Calculated properties

The (102) facet of HgCuSe2 in I-42d was studied in r²SCAN+rVV10, where its E_surf equals 0.5 J m⁻².